Calculated properties

r²SCAN+rVV10 run on InV2CoH6 (space group Amm2) finished: density of states within about 0.2 eV of the Fermi level = 0.398 states/eV per atom
PBEsol+D3(BJ) run on Ga2AsBi (space group P-4m2), using the In2AsBi cell parameters finished: density of states within about 0.2 eV of the Fermi level = 0.494 states/eV per atom, mean Fermi velocity = 8.074 10⁵ m/s
LDA run on MgLiSn (space group F-43m) finished: density of states within about 0.2 eV of the Fermi level = 0.412 states/eV per atom, mean Fermi velocity = 8.462 10⁵ m/s
PBE run on PtCdSb3 (space group I4mm) finished: density of states within about 0.2 eV of the Fermi level = 0.506 states/eV per atom
RPBE run on Ru5Ni3Ag2 (space group Cmmm) finished: density of states within about 0.2 eV of the Fermi level = 1.356 states/eV per atom
WC run on RuB2-type OsB2 finished: density of states within about 0.2 eV of the Fermi level = 0.208 states/eV per atom
LDA run on ZrReS2Te2 (space group P-6m2), P = 1 GPa finished: density of states within about 0.2 eV of the Fermi level = 0.941 states/eV per atom
PBEsol run on half-Heusler DyPtBi, +3.6% isotropic strain within the (001) plane finished: density of states within about 0.2 eV of the Fermi level = 2.881 states/eV per atom, mean Fermi velocity = 0.534 10⁵ m/s, spin polarisation near the Fermi level = -92.68 %, largest spin moment on one atom = 4.680 μB, energy relative to the unstrained cell = 22.48 meV/atom, mean in-plane stress, positive in tension = 4.938 GPa
PBEsol+SOC run on NbMoC2 (space group Pmm2), -0.5% isotropic strain within the (001) plane finished: density of states within about 0.2 eV of the Fermi level = 0.635 states/eV per atom, mean Fermi velocity = 3.526 10⁵ m/s
LDA run on ScTaS2Te2 (space group P3m1) finished: density of states within about 0.2 eV of the Fermi level = 0.674 states/eV per atom
LDA run on MoCu (space group R-3m) finished: density of states within about 0.2 eV of the Fermi level = 0.722 states/eV per atom, mean Fermi velocity = 5.858 10⁵ m/s
PBEsol run on ordered Mo0.875W0.125 (space group Im-3m), -3% uniaxial strain parallel to [001] finished: density of states within about 0.2 eV of the Fermi level = 0.565 states/eV per atom, energy relative to the unstrained cell = 19.48 meV/atom, uniaxial stress, positive in tension = -13.33 GPa
revPBE run on Cd2AsI (space group P-6m2), at 1 GPa finished: density of states within about 0.2 eV of the Fermi level = 0.220 states/eV per atom, mean Fermi velocity = 4.875 10⁵ m/s
PBEsol run on AlSbP2Br2 (space group P2/m) finished: density of states within about 0.2 eV of the Fermi level = 0.238 states/eV per atom
PBEsol run on ordered Ta0.2Nb0.8N (space group Cm), -1% uniaxial strain parallel to [001] finished: density of states within about 0.2 eV of the Fermi level = 0.105 states/eV per atom, energy relative to the unstrained cell = 2.309 meV/atom, uniaxial stress, positive in tension = -6.550 GPa
r2SCAN run on Hg3Te2S (space group I4/mmm), P = 3 GPa finished: density of states within about 0.2 eV of the Fermi level = 0.454 states/eV per atom
PBEsol run on Nb3Mo3Al2 (space group Pmm2) finished: density of states within about 0.2 eV of the Fermi level = 0.907 states/eV per atom
PBE+SOC run on L12-ordered AgAu3, (001) in-plane biaxial strain of +1.5%, no out-of-plane cell relaxation finished: density of states within about 0.2 eV of the Fermi level = 0.284 states/eV per atom, mean Fermi velocity = 9.265 10⁵ m/s, energy relative to the unstrained cell = 6.648 meV/atom, mean in-plane stress, positive in tension = 3.784 GPa
LDA (VWN) run on NaTi3Se6 (space group P-3m1) finished: density of states within about 0.2 eV of the Fermi level = 0.449 states/eV per atom
PBEsol run on LuNbSe4, isolated sheet, uniaxial strain ε_yy = +1.5%, y in-plane and ⊥ shortest lattice vector finished: density of states within about 0.2 eV of the Fermi level = 0.151 states/eV per atom, energy relative to the unstrained cell = 1.686 meV/atom, uniaxial stress, positive in tension = 0.848 N/m
revTPSS run on MoPtS4 (space group P-6m2) finished: density of states within about 0.2 eV of the Fermi level = 0.517 states/eV per atom
LDA run on GaAlO3 (space group Pm-3m) finished: density of states within about 0.2 eV of the Fermi level = 0.443 states/eV per atom
PBE run on Co3PdSi4 (space group R3), P = 12 GPa finished: density of states within about 0.2 eV of the Fermi level = 0.406 states/eV per atom
GFN1-xTB (tight binding) run on NbS2 (space group P-3m1), +2% isotropic strain within the (0001) plane finished: density of states within about 0.2 eV of the Fermi level = 1.200 states/eV per atom, mean Fermi velocity = 1.838 10⁵ m/s, mean in-plane stress, positive in tension = 2.346 GPa